First-principles data

crystal & space group & theory & magnetic moment per atom [μB per atom] \\
\hline
Sn4GeTe4Se & R3m & r2SCAN+rVV10 & 0.00 \\
Al1 Co8 Zr3 & No. 160 & DFT (r2SCAN) & 0.76 \\
Mo1 O40 S7 Sn8 & No. 5 & r2SCANh & 0.00 \\
parascandolaite (potassium magnesium fluoride) & - & hybrid DFT (HSE06) & 0.00 \\
CuHg2GaTe4 & I-42m & DFT (r2SCAN) & 0.00 \\
As1 O2 Tl1 & No. 9 & DFT (r2SCAN) & 0.00 \\
Mg2HgS3 & Fdd2 & DFT (LDA) & 0.00 \\
Ag2 Al1 B1 S4 & No. 82 & hybrid DFT (HSE06) & 0.00 \\